According to mBJ, LiAgAlInS4 (I-4) has a CBM effective mass of 0.41 m_e.

At the HSE06+D3 level, C26H8Br2F14N2O4 (P-1, No. 2) (at 2 gigapascals) (remark: doubtful: two programs disagree under rVV10) shows a CBM effective mass of 2.04 m_e.

At the PBEsol level, Rb2K2MgBi2 (R-3m, No. 166) (constrained to the Rb2K2CdBi2 lattice) (remark: doubtful: the gap is so narrow that the bands may be inverted) shows a CBM effective mass of 0.14 m_e.

According to r²SCAN, Sr2CoN2O8 (C2/m, No. 12) (remark: doubtful) has a CBM effective mass of 3.70 m_e.

At the PBEsol+D3(BJ) level, MgCdHgSe3 (C222_1, No. 20) (remark: doubtful: this method may have relaxed the cell to another structure than the given one) shows a CBM effective mass of 0.11 m_e.

According to WC, SnSiGeO6 (P1, No. 1) (+0.8% (010) biaxial strain) has a CBM effective mass of 0.49 m_e.

At the HSE06 level, Na2Zn2SbAs (P-4m2, No. 115) shows a CBM effective mass of 0.04 m_e.

At the HSE06+D3 level, C6H10O6 (C2, No. 5) (at 6 gigapascals) (remark: doubtful) shows a CBM effective mass of 5.26 m_e.

According to rev-vdW-DF2, beta-PbO (Pbcm, No. 57) (uniaxial strain ε = +1.6% along [001]) has a CBM effective mass of 0.32 m_e.

At the r²SCAN level, HfGeO4 (I-4m2, No. 119) shows a CBM effective mass of 0.50 m_e.

At the TASK level, RbNiO6I (P312, No. 149) (at 6 gigapascals) shows a CBM effective mass of 2.82 m_e.

According to AM05, Na2ZnSiSe4 (I-4, No. 82) has a CBM effective mass of 0.23 m_e.